Computed values

[rVV10] Y2GeCl2 in R-3m, nanosheet, 3 layers: ionisation energy = 4.41 eV
[DFT (r2SCAN)] hexagonal YSi2, antimony-for-silicon substitution, 1 in 24: mean density of states in a window of roughly ±0.4 eV centred on E_F = 0.492 states/eV per atom
[HISS] Co3CuAl2 in P4mm, (110) face, 7.9 Å film: magnetic moment = 0.86 μ_B/atom
[optB86b-vdW] SnGe2SeTe2 in Cm, (010) face, 6.3 Å film: ionisation energy = 4.72 eV
[hybrid DFT (HSE06)] Cd2HgTe3, (010)-cut slab, about 14 Å thick ({110} on the underlying cubic axes), with Se for the outermost Te: EA = 4.21 eV
[hybrid DFT (HSE06)] TiMo3Se3Te5 in P1, antimony-for-selenium substitution (next to 1 Mo and 2 Ti), 1 in 6 (remark: doubtful: it includes the strain energy of another functional's geometry): substitution energy E_sub = 2.26 eV
[HISS] YCu3Ga2 in P63/mmc, (10-10) face, 10.6 Å film: theoretical VBM–CBM gap = 0.00 eV
[RS-DDH] RbNiInCl6 in P312, neutral rubidium interstitial, 27-atom cell: theoretical widest DOS gap near the Fermi level E_F = 4.361 eV, theoretical occupied-unoccupied gap = 0.156 eV, total spin moment per cell = 5 μB, largest on-site spin moment = 1.492 μB
[HSEsol] Y3Si2 in P4/mbm, aluminum-for-silicon substitution, 6.25% Al: mean density of states in a window of roughly ±0.4 eV centred on E_F = 0.610 states/eV per atom
[HSE12] In5N4P in R3m, (11-20) face, 3.6 Å film (remark: doubtful: it includes the strain energy of another functional's geometry): specific surface energy = 0.79 J m-2
[DFT (r2SCAN)] Pt2Pd3Cu in P4/mmm, (110) face, 5.8 Å film: work function Φ = 5.22 eV
[DFT-LDA] 1T-TaTe2 in P-3m1, sheet, 2 layers: mean density of states in a window of roughly ±0.2 eV centred on E_F = 0.611 states/eV per atom